Simulation summary

1. wurtzite InN, (101̄0) surface plane, slab thickness = 6.2 Å: PBE electron affinity 4.55 eV; vs expt.: InN (P63mc): electron affinity = 5.8 eV (approximate value)
2. GeSi₇ (Cmm2, #35), (010) surface plane, hydrogen-terminated film, 4.7 Å thick: HSE06@PBE electron affinity 3.72 eV
3. AlSc₂N₃ (I4/mmm, #139), (001) surface plane, slab thickness = 6.5 Å: r2SCAN electron affinity 1.87 eV
4. CdI2-type MgBr2 (P-3m1), sheet, 2 layers: HSE06 electron affinity 2.27 eV
5. Si₅C (I4̄m2, #119), (100) surface plane, hydrogen-terminated film, 5.4 Å thick: r2SCAN electron affinity 3.75 eV
6. SiGe (P6₃/mmc, #194), (0001) surface plane, hydrogen-terminated film, 6.4 Å thick: HSE06@PBE electron affinity 3.00 eV
7. Ge₃Si (Imm2, #44), (010) surface plane, hydrogen-terminated film, 19.6 Å thick: HSE06@PBE electron affinity 3.55 eV
8. InP, (110) film, t ≈ 8 Å, outermost P atoms replaced with Sb: RPBE electron affinity 3.51 eV
9. SiO2 (Cc), (010) surface, 13.1 Å film: rVV10 electron affinity 5.06 eV; vs expt.: SiO2 (phase not stated): electron affinity = 0.9 eV
10. HInO₂ (Pmn2₁, #31), (100) surface plane, slab thickness = 4.9 Å: PBE electron affinity 4.50 eV
11. YPb₂TaO₆ (Amm2, #38), (010) surface plane, slab thickness = 9.3 Å: r2SCAN electron affinity 3.44 eV
12. ScInN₂ (Pmmn, #59), (010) surface plane, slab thickness = 9.1 Å: PBEsol electron affinity 2.79 eV